First-principles data

r2SCAN gives a Ga atom (neighbours O at 1.86, 1.87, 1.96 and 2.23 Å; nearest metal Zn at 2.87 Å; 1.9 Å from the defect) with the most spin in its sphere at an O vacancy (charge +1; the missing O was bonded to 2 Ga and 1 Zn; nearest metals Zn at 1.8 Å, Ga at 1.9 Å, Ga at 2.3 Å, Zn at 2.8 Å and Ga at 3.4 Å) in amorphous Ga-Zn-O with Ga:Zn = 1:2 (remark: a learned potential made the glass; it may ionize in a larger cell; this form is never the stable one in HSE06) a N_s↑ − N_s↓ in the atom's PAW sphere of 0.073 electrons, a p spin population ρ_p inside the atom's PAW sphere of 0.070 electrons and an atomic d spin population ρ_d within the PAW radius of 0.015 electrons.
ωB97M-V//ωB97X-D3(BJ) predicts that the gas-phase dissociation MoCl4Br⁺ → MoCl4⁺ + Br (remark: not checked against measurements) has an energy of dissociation at 0 K of 0.60 eV.
r2SCAN with semicore states gives an In atom (bonded to 6 O at 2.01 to 2.57 Å) in In-Ga-Zn oxide (amorphous, 2:2:1 metal atomic ratio) (quenched sample no. 7, free of defects) (remark: such values missed their lab check, which had only other elements; a learned potential made the glass) a ¹¹⁵In quadrupole coupling C_Q (eQV_zz/h) of -404 MHz.
r2SCAN gives Mn on Ga's site at the coherent twin boundary on (111) in GaAs (space group F-43m) (a rotation twin, charge -1) a net atomic charge of Mn from Bader analysis, site nearest the fault plane of 0.95 e, a shortest interatomic distance from Mn at the site adjacent to the fault plane (closest site) of 2.491 Å, a Q_Bader(Mn), far from the fault of 0.95 e and a nearest-neighbor distance of Mn far from the fault of 2.486 Å.
HSE06 on r2SCAN geometries predicts that a Zn atom (bonded to 3 O; to 4 O without the defect; 1.62 Å from the defect) at an O vacancy (charge 0; the missing O was bonded to 1 Ga and 2 Zn; nearest metals Ga at 1.4 Å, Zn at 1.6 Å, Zn at 2.4 Å, Zn at 3.2 Å and In at 3.5 Å) in low-density amorphous InGaZnO4 (5.24 g/cm³) (remark: such values missed their lab check; a learned potential made the glass) has a nuclear quadrupole coupling constant C_Q of ⁶⁷Zn of -13.6 MHz.
transition-state theory with Eckart tunneling on PW6B95-D3(BJ)//ωB97X-D3(BJ) gives the formation of MoO2I and HI from MoO2I2 and a free H atom via gas-phase abstraction (remark: not checked against measurements; in ωB97M-V at 300 °C it's limited by collisions, so only an upper bound; part of the path wasn't followed, so the barrier may be higher; a far lower saddle may exist; overstated, as the saddle lies below the reactants) a log10(k_∞/cm³ molecule⁻¹ s⁻¹) at 100 °C of -8.7, a log10(k_∞/cm³ molecule⁻¹ s⁻¹) at 200 °C of -8.6, a log10(k_∞/cm³ molecule⁻¹ s⁻¹) at 300 °C of -8.6 and a log10(k_∞/cm³ molecule⁻¹ s⁻¹) at 400 °C of -8.5.
rev-vdW-DF2 predicts that the loss of one H atom from adsorbed CHCHCHCHCH to the Co/Si-terminated CoSi(100) surface, leaving CHCHCHCCH* and H* has a C-H bond length in the transition state (breaking bond) of 1.64 Å, an abs(ν_imag) at the TS, rigid slab of 792 cm^-1, a net adsorbate charge at the transition state from Bader analysis of -1.91 e and a ZPE difference between transition state and initial state of -0.15 eV.
ωB97M-V//PBE0-D3(BJ) predicts that the gas-phase reaction AlHF2 → AlF + HF (remark: this method missed its lab check) has a molar reaction enthalpy at 298 K of 222.1 kJ mol⁻¹.
ωB97M-V/SMD//B3LYP-D4 gives the first transition state in the aqueous cleavage of the Si-Ge bond of SiH(GeH3)(SiH3)-GeH3 (a cluster model of SiGe) by HF (3 further explicit waters, etchant at 1 mol/L, associative path; at this point: Si-F forms and 2 H transfers) a Si–Ge(leaving group) Wiberg bond index of 0.76, a partial charge on the central Si from IAO population analysis of 0.41 e, an intrinsic atomic orbital (IAO) charge of the departing germanium of 0.01 e and a WBI(Si–F, forming) of 0.26.
r2SCAN gives the interstitial-substitutional N-S pair (S on the Cu site) in cubic Cu (space group Fm-3m) (supercell of 108 sites, d_pair = 2.74 Å, no host neighbors in common, CN(N–Cu) = 5) (remark: not checked against measurements) a binding energy (positive for attraction) of -0.227 eV.
B2GP-PLYP-D3(BJ)//ωB97X-D3(BJ) predicts that the gas-phase dissociative ionization e⁻ + BH(NMe2) → BH⁺ + NMe2 + 2 e⁻ (remark: not checked against measurements) has a thermodynamic threshold energy at 0 K of 14.27 eV.
HSE06 gives P on Si's site next to interstitial O in beta-Si3N4 (space group P63/m) (in its lowest form at each charge) (remark: the supercell may bias an open shell's anisotropy; not checked against measurements) a defect level E(0/-1) − E_v, hydrostatic strain with ΔV/V₀ = -1.5% of 1.614 eV, a defect level E(0/-1) − E_v, hydrostatic strain with ΔV/V₀ = +1.5% of 1.619 eV, an ε(0/-1) − E_VBM at +2% biaxial (001) strain of 1.717 eV, a Fermi level above E_V at which the stable charge state changes between 0 and -1, for the lowest-energy defect orientation at -1% strain under uniaxial stress along [100] of 1.599 eV and a Fermi level above E_V at which the stable charge state changes between 0 and -1, for the lowest-energy defect orientation at +1% strain under uniaxial stress along [100] of 1.641 eV.
r2SCAN + a wind-force scattering model gives the hop of a single Sb impurity into an adjacent Ir vacancy in cubic Ir (space group Fm-3m) (jump distance 2.72 Å, fractional displacement (0, 0.5, 0.5)) (remark: this method missed its lab check; its sign is often wrong in transition metals) a wind effective valence times resistivity, K, with the current parallel to the atomic jump (negative sign for a wind force along the electron flow) of 81 μΩ·cm.
LDA gives Y- and Ta-codoped o-HfO2 (Pca2₁), Y at 6.25% and Ta at 6.25% of the cation sublattice ((001) film with ε_xx = ε_yy = 0% in the film plane, one quasirandom Hf28Y2Ta2O64 supercell, monodomain, index 1 for the long axis, index 3 for the polarization direction relative to fluorite) (remark: not checked against measurements) a piezoelectric modulus e33 of -1.50 C/m², a piezoelectric modulus e31 of -1.29 C/m², a piezoelectric modulus e32 of -1.35 C/m², a piezoelectric modulus e15 of -0.15 C/m² and a piezoelectric modulus e24 of 0.74 C/m².
transition-state theory on optB88-vdW//r2SCAN+rVV10 gives the reaction MoO2Cl2 → MoO2Cl* + Cl* at a full inhibitor layer of 1,3-dimethylimidazol-2-ylidene (bound by IMe → C5H7N2* + ½ H2; 3.4 per nm²), less one molecule per cell, on clean (100)-oriented TiN surface (1.78 nm² slab cell, gas phase at 10 Pa) (remark: not checked against measurements; its electronic state is in doubt; with estimated vibrations) an activation energy for reaction out of the adsorbed state from the Arrhenius equation at 400 °C of 1.04 eV, a decadic logarithm of the rate coefficient in s⁻¹ for reaction out of the adsorbed state at 400 °C of 5.4, a common logarithm of the rate coefficient for the reverse process (per second) at 400 °C of 10.3 and a log10 of the forward turnover frequency in s⁻¹ at 400 °C, neglecting the reverse reaction of 4.1.
r2SCAN+rVV10 gives an α-In2Se3-type Ga2S3 monolayer (at -2% biaxial strain, uniform polarization reversal at fixed lattice, starting with the fourfold metal below and sixfold above, s is the path length over all atoms) (remark: not checked against measurements) a height of the middle anion above the metals' mean at s = 0.29 Å of 0.31 Å, a height of the middle anion above the metals' mean at s = 0.57 Å of 0.29 Å, a height of the middle anion above the metals' mean at s = 0.84 Å of 0.26 Å, a height of the middle anion above the metals' mean at s = 1.12 Å of 0.20 Å, a height of the middle anion above the metals' mean at s = 1.39 Å of 0.14 Å and a height of the middle anion above the metals' mean at s = 1.64 Å of 0.07 Å.
rev-vdW-DF2 on r2SCAN+rVV10 geometries predicts that Y/1H-MoS2 free-standing monolayer with one S2 double vacancy, both S atoms of a column removed (one Y atom) (remark: the same calculation in r2SCAN+rVV10 missed its lab check) has an adsorption energy at the most stable site, relative to the isolated atom (positive = bound) of 5.19 eV, an E_TS (through-sheet penetration, free atom = 0) of -0.25 eV, an energy at the most stable site relative to an adatom on the pristine sheet of -2.66 eV and a transition-state energy for passing through the sheet, relative to an adatom on the pristine sheet of 2.29 eV.
HSE06 on r2SCAN geometries predicts that an O atom (bonded to 3 In and 1 Ga; 2.88 Å from the defect) at an O vacancy (charge 0; the missing O was bonded to 1 In and 2 Ga; nearest metals Ga at 1.6 Å, Ga at 1.9 Å, In at 2.0 Å, Ga at 3.2 Å and In at 3.2 Å) in amorphous In-Ga-O with In:Ga = 3:1 (remark: such values missed their lab check; a learned potential made the glass; the sign means little, as η is near 1) has a C_Q(¹⁷O) of 2.43 MHz.
r2SCAN+rVV10 gives an unsupported 6-cation-layer (001) slab cleaved from ferroelectric o-HfO2 (Pca21) (polar c axis, 1 O replaced by N on the positive surface and 1 by F on the negative surface per 26 Å² cell) (remark: not checked against measurements) a ratio of mid-film to bulk polar displacement along the bulk polar direction of 110 %, a magnitude of the in-plane cation–anion polar displacement at the film center of 0.013 Å and a polar shift of the cation sublattice against the anion sublattice at the slab center, toward the positive face of 0.317 Å.
BEEF-vdW on rescaled rev-vdW-DF2 geometries gives B substituting for one Ti atom at a depth of 4.2 Å in Al-terminated γ-TiAl(110) (orientation given in four-atom-cell notation) (remark: the same calculation in rev-vdW-DF2 missed its lab check on pure metals) a substitution energy E_sub with BH3 gas minus 3/2 H2 as the B reservoir and solid Ti as the Ti reservoir of 0.92 eV.
a collision-limit estimate on r2SCAN-D4//PBE0-D3(BJ) predicts that the gas-phase reaction MgCl(NHtBu) → MgCl + NHtBu (remark: not checked against measurements) has a log₁₀ of the upper-bound high-pressure-limit rate coefficient in s⁻¹ at 200 °C of -14.4, a log₁₀ of the upper-bound high-pressure-limit rate coefficient in s⁻¹ at 300 °C of -8.6 and a log₁₀ of the upper-bound high-pressure-limit rate coefficient in s⁻¹ at 400 °C of -4.6.
HSE06 gives C incorporated on the Si sublattice neighboring an interstitial Cu atom in α-quartz SiO2 (most stable geometry for each charge state) (remark: the supercell may bias an open shell's anisotropy; not checked against measurements) a defect level E(+1/0) − E_v, hydrostatic strain with ΔV/V₀ = -1.5% of 4.691 eV, a defect level E(+1/0) − E_v, hydrostatic strain with ΔV/V₀ = +1.5% of 4.350 eV, an ε(+1/0) − E_VBM at -2% biaxial (001) strain of 5.070 eV, a Fermi level above E_V at which the stable charge state changes between +1 and 0, for the lowest-energy defect orientation at -1% strain under uniaxial stress along [100] of 4.643 eV and a Fermi level above E_V at which the stable charge state changes between +1 and 0, for the lowest-energy defect orientation at +1% strain under uniaxial stress along [100] of 4.382 eV.
PBEsol predicts that a substitutional Ge dopant in fcc Rh (remark: this method missed its lab check) has a diagonal component of the isotropic elastic dipole tensor, P_11 = P_22 = P_33 (positive for lattice expansion) of 0.8 eV.
HSE06 on r2SCAN geometries predicts that an In atom (bonded to 5 O; to 6 O without the defect; 3.42 Å from the defect) at an O vacancy holding two H (charge 0; as two H on metals; the missing O was bonded to 1 In, 1 Ga and 2 Zn; nearest metals Zn at 1.9 Å, Ga at 1.9 Å, Zn at 2.2 Å, In at 2.8 Å and Ga at 3.4 Å) in amorphous In-Ga-Zn oxide (In:Ga:Zn = 3:1:2) (remark: such values missed their lab check, which had only other elements; a learned potential made the glass) has a ¹¹⁵In quadrupole coupling C_Q (eQV_zz/h) of 230 MHz.